DFT results

## trigonal Ca3Te2Se in #164
r2SCAN+rVV10 results
mean Bader charge (Ca): 1.48 e
mean Bader charge (Te): -1.46 e
mean Bader charge (Se): -1.52 e

## monoclinic BiHgN in #12
r2SCAN+rVV10 results
reflectance (450 nm): 41 %
reflectance (550 nm): 40 %
reflectance (633 nm): 43 %
reflectance (650 nm): 42 %

## tetragonal CaSnSi4O10 in #130
r2SCAN results
mean electron mass: 0.89 electron masses

## tetragonal SrAg2F8 in #82
r2SCAN results
elastic constant (C11): 51.5 GPa
elastic constant (C12): 33.6 GPa
elastic constant (C13): 23.2 GPa
elastic constant (C33): 42.0 GPa
elastic constant (C44): 7.7 GPa
elastic constant (C66): 15.0 GPa